Simulation summary

According to r2SCAN+rVV10, GaN(10-10), with one OH on each top Ga and one H on each top N, after replacing 4.1 OH per nm² by Br (0.99 nm² cell) has a n$_{bb}$,broken per simulation cell of 0.
At the r2SCAN+rVV10 level, initially clean Si(111)-(2×2) adatom–rest-atom surface after adsorption of 15.6 F atoms per nm² (1.53 nm² surface cell) (remark: a rebuilt layer, which a real surface needn't reach) shows a n$_{bb}$,broken per simulation cell of 24.
According to r2SCAN+rVV10, initially clean Ru(10-10) after adsorption of 13.1 Cl atoms per nm² (0.92 nm² surface cell) (remark: a rebuilt layer, which a real surface needn't reach; r2SCAN+rVV10's magnetism here may be an artefact) has a n$_{bb}$,broken per simulation cell of 8.
According to r2SCAN+rVV10, β-Si3N4(0001) with 6.0 F and 6.0 NH per nm², after adsorbing 1.3 HF per nm² (1.50 nm² cell) (remark: a rebuilt layer, which a real surface needn't reach) has a n$_{bb}$,broken per simulation cell of 3.